## Sr-Pd compound SrPd [C2/m]
DFT-PBEsol results
volume: 32.6 Å³/atom

## vanadium nitride V8N [P4_2/mnm]
PET-OMAD-S (machine-learned potential) results
volume: 12.1 Å³/atom